amorphous Al2O3 with 7.2 OH per nm², reaction C2H5S* + H* → EtSH at a full inhibitor layer of ethanethiol (bound by EtSH + OH* → C2H5S* + H2O; 4.5 per nm²), 1.11 nm² cell | transition-state theory on optB88-vdW//r2SCAN+rVV10 (remark: r2SCAN+rVV10 missed its lab check on layers' densities and losses; one patch of a glass that a learned potential made; the slab has a lower form; with estimated vibrations) | k_B T² d ln k_des/dT for the gaseous product at 250 °C 1.14 eV | lg(k_des/s⁻¹) for gaseous product desorption, T = 250 °C 6.3
amorphous TiO₂ surface bearing 4.1 OH groups per nm², reaction Ru(dmbd)(CO)3 → Ru(dmbd)(CO)2* + CO (Ru(dmbd)(CO)3 = tricarbonyl(2,3-dimethylbutadiene)ruthenium), 1.46 nm² cell, gas at 10 Pa | transition-state theory on HSE06-D3(BJ)//r2SCAN+rVV10 (remark: not checked against measurements; one patch of a glass that a learned potential made; with estimated vibrations) | k_B T² d ln k_des/dT for the gaseous product at 250 °C 0.28 eV | lg(k_des/s⁻¹) for gaseous product desorption, T = 250 °C 10.7
clean copper (111) surface, reaction [C5HF6O2]* + Ru(tmm)(CO)3 → [C5HF6O2]Ru(tmm)(CO)2* + CO (Ru(tmm)(CO)3 = tricarbonyl(trimethylenemethane)ruthenium) at a full inhibitor layer of hexafluoroacetylacetone (enol) (bound by Hhfac → C5HO2F6* + ½ H2; 2.7 per nm²), 1.48 nm² cell, gas at 10 Pa | transition-state theory on optB88-vdW//r2SCAN+rVV10 (remark: not checked against measurements; the separated products may be too high; with estimated vibrations) | k_B T² d ln k_des/dT for the gaseous product at 250 °C 0.27 eV | lg(k_des/s⁻¹) for gaseous product desorption, T = 250 °C 11.5
amorphous HfO₂ surface bearing 6.7 OH groups per nm², reaction [C4H4N]* + HfCl4 → Cl* + [C4H4N]HfCl3 at a full inhibitor layer of pyrrole (bound by pyrrole + OH* → C4H4N* + H2O; 3.3 per nm²), less one molecule per cell,, 1.19 nm² cell, gas at 10 Pa | transition-state theory on ωB97M-V//r2SCAN+rVV10 (remark: not checked against measurements; in the adsorbed product the ligand only bridges to the surface; one patch of a glass that a learned potential made; the separated products may be too high; with estimated vibrations) | k_B T² d ln k_des/dT for the gaseous product at 250 °C 1.04 eV | lg(k_des/s⁻¹) for gaseous product desorption, T = 250 °C 8.5
W native oxide, modeled as a-WO₃ with 4.1 OH/nm², reaction O-H* + Ru(EtCp)2 → O-Ru(EtCp)* + EtCpH (Ru(EtCp)2 = bis(ethylcyclopentadienyl)ruthenium) at a full inhibitor layer of trimethoxy(propyl)silane (bound by Si(nPr)(OMe)3 + H* → SiC5H13O2* + CH4O; 2.0 per nm²), less one molecule per cell,, 1.46 nm² cell, gas at 10 Pa | transition-state theory on r2SCAN+rVV10 (remark: not checked against measurements; one patch of a glass that a learned potential made; with estimated vibrations) | k_B T² d ln k_des/dT for the gaseous product at 250 °C 0.86 eV | log10 of the attempt frequency for desorption of the volatile product in s⁻¹ at 250 °C 19.6 | lg(k_des/s⁻¹) for gaseous product desorption, T = 250 °C 11.3
amorphous SiO₂ surface bearing 4.1 OH groups per nm², reaction O-H* + SiMe3(OMe) → O-SiMe3* + MeOH (SiMe3(OMe) = methoxytrimethylsilane), 1.45 nm² cell, gas at 10 Pa | transition-state theory on rev-vdW-DF2//r2SCAN+rVV10 (remark: not checked against measurements; one patch of a glass that a learned potential made; the slab has a lower form) | k_B T² d ln k_des/dT for the gaseous product at 250 °C 0.30 eV | lg(k_des/s⁻¹) for gaseous product desorption, T = 250 °C 12.8
(3 NH₂ + 1 NH₃) per 4 top Al atoms on AlN(0001), reaction Ru(dmbd)(CO)3 → Ru(dmbd)(CO)2* + CO (Ru(dmbd)(CO)3 = tricarbonyl(2,3-dimethylbutadiene)ruthenium), 1.00 nm² cell, gas at 10 Pa | transition-state theory on HSE06-D3(BJ)//r2SCAN+rVV10 (remark: not checked against measurements; the polar slab has an unscreened field) | k_B T² d ln k_des/dT for the gaseous product at 250 °C 0.13 eV | lg(k_des/s⁻¹) for gaseous product desorption, T = 250 °C 12.4
amorphous InGaZnO4 with 6.9 OH per nm², reaction [C6H6N]* + MoO2Cl2 → Cl* + [C6H6N]MoO2Cl at a full inhibitor layer of aniline (bound by aniline + OH* → C6H6N* + H2O; 4.3 per nm²), less one molecule per cell,, 1.16 nm² cell, gas at 10 Pa | transition-state theory on rev-vdW-DF2//r2SCAN+rVV10 (remark: not checked against measurements; in the adsorbed product the ligand only bridges to the surface; one patch of a glass that a learned potential made; the slab has a lower form; with estimated vibrations) | k_B T² d ln k_des/dT for the gaseous product at 400 °C 0.94 eV | lg(k_des/s⁻¹) for gaseous product desorption, T = 400 °C 10.9